{"compound": "YZnGa2", "space_group": "P4/mmm", "system": "Ca substituting for Y, 1 in 8", "method": "r²SCAN+SOC", "density of states within about 0.4 eV of the Fermi level [states/eV per atom]": 0.336}
{"compound": "GeAs2Te4", "space_group": "R-3m", "system": "V substituting for Ge, 1 in 4", "method": "MGGAC", "net spin moment of the cell [μB]": 3, "largest spin moment on one atom [μB]": 2.563}
{"compound": "Bi3Yb4", "space_group": "#220", "system": "neutral carbon at an interstitial site, 28-atom host supercell, Yb-rich regime", "method": "HSE06 hybrid DFT", "remark": "doubtful: it includes the strain energy of another functional's geometry", "defect formation energy [eV]": 3.98}
{"compound": "Ba3Ga2Pt7", "space_group": "#12", "method": "MACE-MPA-0 (machine-learned potential)", "energy of formation [eV/atom]": -0.78}
{"compound": "ordered AlP0.5As0.5", "space_group": "#187", "system": "(11-20)-oriented surface, d_slab = 7.3 Å", "method": "DFT-LDA", "remark": "doubtful", "work function [eV]": 5.67}
{"compound": "OSc3Zr", "space_group": "#8", "system": "neutral vacant scandium site (site 2 of 4), 30-atom supercell", "method": "DFT-LDA", "density of states within about 0.4 eV of the Fermi level [states/eV per atom]": 1.100}
{"compound": "Ga6MgZr", "space_group": "#123", "system": "neutral gallium-on-magnesium antisite, 32-atom supercell, elemental reference states", "method": "r2SCAN meta-GGA", "defect formation energy [eV]": 0.91}
{"compound": "Y6RuGa2", "space_group": "P31m", "system": "neutral Ru-on-Y antisite (12-fold site), 27-atom cell, from the pure elements", "method": "r2SCAN meta-GGA", "defect formation energy [eV]": 0.85}